Calculated properties

Ru (space group P6₃/mmc), interstitial H paired with W substituting for Ru, supercell of 96 sites, pair distance 4.51 Å, 1 shared host neighbour, H with 6 neighbouring Ru / r²SCAN / nearest H–Ru separation: 1.91 Å